## rutile tin dioxide in P42/mnm, H_O, +1 charge state, 1 × 10²⁰ defects per cm³, excluding scattering by free carriers, isotropic average
r2SCAN + T-matrix and Boltzmann transport results
remark: this method missed its lab check on dopants that give free carriers; rough, as a distortion around the defect is nearly unstable
lattice thermal conductivity at 300 K with defect scattering from the mass difference only: 46.7 W/(m·K)

## zinc-blende GaP in F-43m, Sn on Ga's site, charge +1, no free-carrier scattering
r2SCAN + T-matrix and Boltzmann transport results
remark: this method missed its lab check on dopants that give free carriers; the defect's scattering is probably a little low
phonon thermal conductivity at 300 K and a defect density of 1 × 10¹⁷ cm⁻³: 104 W/(m·K)
kL (300 K, defect conc. 1e18 cm⁻³): 102 W/(m·K)
lattice thermal conductivity at 300 K for a defect concentration of 1 × 10¹⁹ cm⁻³: 92.2 W/(m·K)
lattice thermal conductivity at 300 K for a defect concentration of 1 × 10²⁰ cm⁻³: 58.2 W/(m·K)
lattice thermal conductivity at 300 K for a defect concentration of 1 × 10²¹ cm⁻³: 26.5 W/(m·K)

## monoclinic hafnium oxide, S_O, threefold O site, neutral, S relaxed off the site, 1e20 defects/cm³, axes a < b < c
PBEsol (partly with r2SCAN force constants) + T-matrix and Boltzmann transport results
remark: the same calculation in r2SCAN missed its lab check; the host's anharmonic force constants fit less well than usual
a-axis phonon thermal conductivity at 300 K: 11.2 W/(m·K)
lattice contribution to the thermal conductivity along [010] at 300 K: 12.8 W/(m·K)
phonon thermal conductivity normal to the (001) plane at 300 K: 9.68 W/(m·K)

## wurtzite gallium nitride in P63mc, vacancy on N's site, +1 charge state, 1 × 10²⁰ defects per cm³, excluding scattering by free carriers, isotropic average
PBEsol (partly with r2SCAN force constants) + T-matrix and Boltzmann transport results
remark: the same calculation in r2SCAN missed its lab check on dopants that give free carriers; the defect's scattering is probably a little low; a lower structure may have been missed; this charge state may not be the stable one
lattice thermal conductivity (T = 300 K, boundary mean free path Λb = 20 nm): 15.6 W/(m·K)
lattice thermal conductivity (T = 300 K, boundary mean free path Λb = 100 nm): 30.6 W/(m·K)
lattice thermal conductivity (T = 300 K, boundary mean free path Λb = 1000 nm): 49.7 W/(m·K)

## beta-silicon nitride, Si-site vanadium, defect conc. 1E20/cm3, q = -1, 2 unpaired e⁻, excl. free-carrier scattering
r2SCAN + T-matrix and Boltzmann transport results
remark: this method missed its lab check on dopants that give free carriers; the defect's scattering is probably a little low; leaves out scattering by the defect's spin or reorientation; this method makes the pure crystal's conductivity far too high
lattice thermal conductivity perpendicular to the c axis at 300 K: 66.4 W/(m·K)
lattice thermal conductivity along the c axis at 300 K: 120 W/(m·K)

## wurtzite zinc oxide, Er_Zn, +1 charge state, 1 × 10²⁰ defects per cm³, excluding scattering by free carriers, isotropic average
r2SCAN + T-matrix and Boltzmann transport results
remark: this method missed its lab check on dopants that give free carriers; the defect's scattering is probably a little low
lattice thermal conductivity (T = 300 K, boundary mean free path Λb = 20 nm): 9.22 W/(m·K)
lattice thermal conductivity (T = 300 K, boundary mean free path Λb = 100 nm): 15.6 W/(m·K)
lattice thermal conductivity (T = 300 K, boundary mean free path Λb = 1000 nm): 21.3 W/(m·K)

## ZnInGaO4 (indium gallium zinc oxide) in R3m, Sb_In, ordered cell, q = +2, no phonon-electron scattering, n_def = 1e20 cm⁻³, isotropic average
PBEsol (partly with r2SCAN force constants) + T-matrix and Boltzmann transport results
remark: the same calculation in r2SCAN missed its lab check on dopants that give free carriers; the defect's scattering is probably a little low; the real, disordered material conducts heat much less well
lattice thermal conductivity at 300 K with defect scattering from force-constant changes only: 21.1 W/(m·K)

## 4H-silicon carbide, N_C, 4H, hexagonal carbon site, +1 charge state, defect density 1e20 cm⁻³, electron-phonon scattering neglected, isotropic average
HSE06 (partly with r2SCAN force constants) + T-matrix and Boltzmann transport results
remark: the same calculation in r2SCAN missed its lab check on dopants that give free carriers; the defect's scattering is probably a little low
lattice thermal conductivity at 300 K with defect scattering from force-constant changes only: 455 W/(m·K)

## c-boron arsenide, N_i, 1×10²⁰ cm⁻³ of defects in the -1 charge state, neglecting phonon-carrier scattering
HSE06 (partly with r2SCAN force constants) + T-matrix and Boltzmann transport results
remark: the same calculation in r2SCAN missed its lab check on dopants that give free carriers; from a small supercell, whose images affect the defect strongly; rough, as an atom is too loosely held to be harmonic; rough, as it relaxed to another structure than r2SCAN's; that move may be an artifact of one k-point; rough, as its distortion may be an artifact of one k-point
lattice thermal conductivity (T = 300 K, boundary mean free path Λb = 20 nm): 20.3 W/(m·K)
lattice thermal conductivity (T = 300 K, boundary mean free path Λb = 100 nm): 58.2 W/(m·K)
lattice thermal conductivity (T = 300 K, boundary mean free path Λb = 1000 nm): 125 W/(m·K)

## bixbyite indium oxide, Pd_In, +1 charge state on the S6 indium site, excluding phonon scattering by free carriers
HSE06 (partly with r2SCAN force constants) + T-matrix and Boltzmann transport results
remark: the same calculation in r2SCAN missed its lab check on dopants that give free carriers; the defect's scattering is probably a little low
phonon thermal conductivity at 300 K and a defect density of 1 × 10¹⁷ cm⁻³: 12.8 W/(m·K)
kL (300 K, defect conc. 1e18 cm⁻³): 12.7 W/(m·K)
lattice thermal conductivity at 300 K for a defect concentration of 1 × 10¹⁹ cm⁻³: 12.7 W/(m·K)
lattice thermal conductivity at 300 K for a defect concentration of 1 × 10²⁰ cm⁻³: 12.2 W/(m·K)
lattice thermal conductivity at 300 K for a defect concentration of 1 × 10²¹ cm⁻³: 9.46 W/(m·K)

## α-alumina, Sb_Al, neutral point defects, number density 1·10²⁰ cm⁻³
r2SCAN + T-matrix and Boltzmann transport results
remark: this method missed its lab check; may not be converged in the phonon mesh
lattice thermal conductivity perpendicular to the c axis at 300 K: 26.5 W/(m·K)
lattice thermal conductivity along the c axis at 300 K: 27.2 W/(m·K)

## wurtzite aluminum nitride in P63mc, C_N, -1 charge state, 1 × 10²⁰ defects per cm³, excluding scattering by free carriers, isotropic average
HSE06 (partly with r2SCAN force constants) + T-matrix and Boltzmann transport results
remark: the same calculation in r2SCAN missed its lab check on dopants that give free carriers; the defect's scattering is probably a little low; the change in the bonds probably reaches beyond the atoms calculated
lattice thermal conductivity at 300 K with defect scattering from force-constant changes only: 296 W/(m·K)

## zinc blende aluminum phosphide in F-43m, H_i, 1×10²⁰ cm⁻³ of defects in the +1 charge state, neglecting phonon-carrier scattering
r2SCAN + T-matrix and Boltzmann transport results
remark: this method missed its lab check on dopants that give free carriers; the defect's scattering is probably a little low; rough, as an atom is too loosely held to be harmonic
lattice thermal conductivity (T = 300 K, boundary mean free path Λb = 20 nm): 11.2 W/(m·K)
lattice thermal conductivity (T = 300 K, boundary mean free path Λb = 100 nm): 22.1 W/(m·K)
lattice thermal conductivity (T = 300 K, boundary mean free path Λb = 1000 nm): 31.7 W/(m·K)

## ZB gallium arsenide, Be_Ga, 1×10²⁰ cm⁻³ of defects in the -1 charge state, neglecting phonon-carrier scattering
HSE06 (partly with r2SCAN force constants) + T-matrix and Boltzmann transport results
remark: the same calculation in r2SCAN missed its lab check on dopants that give free carriers
lattice thermal conductivity at 300 K with defect scattering from the mass difference only: 37.7 W/(m·K)

## ZB indium arsenide, Ge_As, 1×10²⁰ cm⁻³ of defects in the -1 charge state, neglecting phonon-carrier scattering
HSE06 (partly with r2SCAN force constants) + T-matrix and Boltzmann transport results
remark: the same calculation in r2SCAN missed its lab check on dopants that give free carriers; the defect's scattering is probably a little low; the change in the bonds probably reaches beyond the atoms calculated
lattice thermal conductivity (T = 300 K, boundary mean free path Λb = 20 nm): 3.30 W/(m·K)
lattice thermal conductivity (T = 300 K, boundary mean free path Λb = 100 nm): 7.47 W/(m·K)
lattice thermal conductivity (T = 300 K, boundary mean free path Λb = 1000 nm): 16.0 W/(m·K)

## zinc blende indium phosphide, W_In, charge state +1, 2 unpaired electrons, free-carrier scattering neglected
PBEsol (partly with r2SCAN force constants) + T-matrix and Boltzmann transport results
remark: the same calculation in r2SCAN missed its lab check on dopants that give free carriers; the defect's scattering is probably a little low; leaves out scattering by the defect's spin or reorientation
phonon thermal conductivity at 300 K and a defect density of 1 × 10¹⁷ cm⁻³: 51.1 W/(m·K)
kL (300 K, defect conc. 1e18 cm⁻³): 50.3 W/(m·K)
lattice thermal conductivity at 300 K for a defect concentration of 1 × 10¹⁹ cm⁻³: 44.7 W/(m·K)
lattice thermal conductivity at 300 K for a defect concentration of 1 × 10²⁰ cm⁻³: 26.5 W/(m·K)
lattice thermal conductivity at 300 K for a defect concentration of 1 × 10²¹ cm⁻³: 11.7 W/(m·K)